First-principles data

crystal, system, method, remark, result
"SiH4 on Cl-terminated Si0.5Ge0.5(100)-(2×1), with one Cl per dimer atom", "molecular adsorption, coverage 0.82 nm⁻²", r2SCAN+rVV10, one random arrangement of the alloy, "shortest non-bonded adsorbate Si to surface Cl distance 3.62 Å; largest Si-H bond length change, adsorbed minus free molecule 0.002 Å"
"SiF2 on mono-Cl-terminated Si(100)-(2×1), both dimer atoms carrying one Cl each", "molecular adsorption, coverage 0.85 nm⁻²", r2SCAN+rVV10, "at best metastable, as a reacted form is lower in r2SCAN+rVV10", "shortest non-bonded adsorbate Si to surface Cl distance 3.30 Å; largest Si-F bond length change, adsorbed minus free molecule 0.005 Å"